Simulation summary

formula & space group & system & theory & remark & ⁸⁹Y isotropic hyperfine coupling constant [MHz] & ⁸⁹Y dipolar hyperfine coupling constant T (A∥ = A$_{iso}$ + 2T) [MHz] \\
\hline
cubic Y2O3 & Ia-3 & F on O's site next to interstitial H, charge -1, spin 1/2, about C1 symmetry, nucleus: Y with 6 O at 2.25 to 2.38 Å, 3.75 Å from the atom with the most spin & PBEsol on HSE06 geometries & hardly checked against measurements for such a metal; the orbital term is left out, and may be large; the isotropic part lacks core polarization & -22.6 & -2.46 \\